ScAl (Pm-3m), silicon impurity atoms dissolved, chemical potentials bounded by the elemental phases or spontaneous vacancy formation, competing compounds not considered by optB86b-vdW on r²SCAN geometries (remark: the same calculation in r2SCAN missed its lab check; may not be converged with the cell's size; this route is in doubt) -> Sc-rich equilibrium activation enthalpy of diffusion via V_Sc, with its most stable site as the zero of energy 4.32 eV, equilibrium activation energy for diffusion by the Sc vacancy mechanism, relative to its most stable site (Al-rich limit) 1.46 eV